When monoclinic LuTiNbO$_6$ [No. 8] (window: 120 400) is calculated with r2SCAN meta-GGA, the frequency of the most intense Raman mode in the 120–400 cm⁻¹ range is 160 1/cm, the scattering efficiency S of the strongest band at Raman shifts from 120 to 400 cm⁻¹ is 356.0 10⁻⁹ per cm and steradian, the Raman efficiency summed over all non-longitudinal modes between 120 and 400 cm⁻¹ is 931.2 10⁻⁹ per cm and steradian, the contribution of the strongest Raman mode between 120 and 400 cm⁻¹ to the total peak area above 50 cm⁻¹ (without longitudinal optical modes) is 19 % and the maximum phonon frequency ω$_{max}$ at the Gamma point (no NAC) is 818 1/cm.
We ran r²SCAN+rVV10 on monoclinic Rb$_2$KGe$_3$Cl$_9$ [No. 11] (window: 120 400) and found that its frequency of the most intense Raman mode in the 120–400 cm⁻¹ range is 248 1/cm, its scattering efficiency S of the strongest band at Raman shifts from 120 to 400 cm⁻¹ is 496.9 10⁻⁹ per cm and steradian, its Raman efficiency summed over all non-longitudinal modes between 120 and 400 cm⁻¹ is 933.3 10⁻⁹ per cm and steradian, its fraction of the full spectrum's integrated Raman intensity due to the strongest line from 120 to 400 cm⁻¹ is 48 % and its maximum phonon frequency ω$_{max}$ at the Gamma point (no NAC) is 332 1/cm.